ωB97M-V//r²SCAN+rVV10 predicts that the reaction Sn* + 4 F* + 4 HCOOH(g) → Sn vacancy + Sn(HCOO)4(g) + 4 HF(g) at a top Sn atom (originally bonded to 6 F) on SnF4(001) slab (1.65 nm² supercell) (remark: r2SCAN+rVV10 missed its lab check on which materials etch) has an overall reaction energy per atom removed of 3.89 eV. RPBE//r²SCAN+rVV10 predicts that the reaction Zr* + 4 F* + SiH4(g) → Zr vacancy + ZrHF3(g) + SiH3F(g) at a top Zr atom (originally bonded to 6 F) on β-ZrF4 (-111) facet (1.80 nm² supercell) (remark: r2SCAN+rVV10 missed its lab check on which materials etch) has an overall reaction energy per atom removed of 1.66 eV. ωB97M-V//r²SCAN+rVV10 predicts that the etch reaction MgF2(s) + 2 PEt3(g) → MgF2(PEt3)2(g) of bulk MgF2 (P42/mnm) (remark: only r2SCAN+rVV10 has a lab check's verdict) has an overall reaction energy per atom removed of 2.14 eV. RPBE//r²SCAN+rVV10 gives the etch reaction LaCl3(s) + H2O(g) → LaCl2(OH)(g) + HCl(g) of bulk solid LaCl3 (P63/m) (remark: only r2SCAN+rVV10 has a lab check's verdict) an overall reaction energy per atom removed of 2.00 eV. r²SCAN+rVV10 predicts that the reaction Zr* + 4 F* + 4 CH3OH(g) → Zr vacancy + Zr(OCH3)4(g) + 4 HF(g) at a top Zr atom (originally bonded to 6 F) on β-ZrF4(-111) (1.80 nm² cell) (remark: this method missed its lab check on which materials etch) has an overall reaction energy per atom removed of 4.68 eV. RPBE//r²SCAN+rVV10 gives the reaction La* + 3 CH3COOH(g) → La vacancy holding 3 H + La(CH3COO)3(g) at a top La atom (originally bonded to 6 O) on bare hexagonal La2O3(0001) (1.20 nm² cell) (remark: r2SCAN+rVV10 missed its lab check on which materials etch) an overall reaction energy per atom removed of -1.79 eV. ωB97M-V//r²SCAN+rVV10 predicts that the etch reaction CuCl(s) + THF(g) → CuCl(THF)(g) of bulk solid CuCl (F-43m) (remark: only r2SCAN+rVV10 has a lab check's verdict) has an overall reaction energy per atom removed of 0.93 eV. r²SCAN+rVV10 predicts that the reaction Hf* + 4 F* + 4 CH3COOH(g) → Hf vacancy + Hf(CH3COO)4(g) + 4 HF(g) at a top Hf atom (originally bonded to 6 F; already out on the surface, 6.3 Å from its lattice site) on fluorinated monoclinic HfO2(-111), with 18.3 F per nm² (in a rebuilt form of the surface, 1.31 nm² cell) (remark: this method missed its lab check on which materials etch; the surface has many rebuilt forms, and lower ones may exist; the surface is metastable, as it has a lower form) has an overall reaction energy per atom removed of 2.83 eV.